DFT results

Formula  System  Method  Remark  N 1s BE (vs. E_vac of the adsorbate-free surface, one-point calibration to experiment) [eV]  ΔBE(N 1s) vs. the substrate peak [eV]
β-Si3N4(0001) (6.0 NH2/nm², 6.0 NH/nm²)  surface N atom (bonded to 2 H and Si, and to B of the adsorbate; donating an H bond to N; level with the adsorbate-free surface's top heavy atom) beside intact adsorbed BH3, coverage 0.67 per nm²  HSE06 ΔSCF on r²SCAN+rVV10 geometries  its lab check passed, but had no case like this  403.36  2.93